r2SCAN gives Ce2InGe2 [P4/mbm] a distance between nearest germanium atoms of 2.50 Å, an In–Ge nearest-neighbor distance of 3.04 Å and a Ce–Ge nearest-neighbor distance of 3.07 Å.